{"compound": "ZrO2", "space_group": "Pca21", "system": "polar orthorhombic structure, axes b < c < a, in tension along [100], other stresses relaxed", "method": "r2SCAN", "lowest phonon frequency at 4.4% tensile strain (small-supercell wavevectors, translational modes excluded, negative if imaginary) [THz]": 3.59}
{"compound": "PdSi", "space_group": "Pnma", "system": "MnP-type structure, axes b < a < c, in tension along [010], other stresses relaxed", "method": "r2SCAN", "lowest phonon frequency at 10% tensile strain (small-supercell wavevectors, translational modes excluded, negative if imaginary) [THz]": 1.69, "lowest phonon frequency at 12.5% tensile strain (small-supercell wavevectors, translational modes excluded, negative if imaginary) [THz]": 1.28}
{"compound": "RuO2", "space_group": "P42/mnm", "system": "rutile-type structure, shear on (110) along [001], other stresses relaxed", "method": "r2SCAN", "remark": "run without spin, though a magnetic state lies lower at the highest stress", "lowest phonon frequency at 17.5% shear strain (small-supercell wavevectors, translational modes excluded, negative if imaginary) [THz]": 1.72, "lowest phonon frequency at 24.5% shear strain (small-supercell wavevectors, translational modes excluded, negative if imaginary) [THz]": 1.52}
{"compound": "CdTe", "space_group": "F-43m", "system": "compressive loading in the [100] direction, uniaxial stress state", "method": "r2SCAN", "lowest normal-mode frequency of a small supercell at 20% compression strain (center-of-mass translations omitted, negative for an unstable mode) [THz]": 0.63, "lowest normal-mode frequency of a small supercell at 26% compression strain (center-of-mass translations omitted, negative for an unstable mode) [THz]": 0.34, "lowest normal-mode frequency of a small supercell at 28% compression strain (center-of-mass translations omitted, negative for an unstable mode) [THz]": 0.13}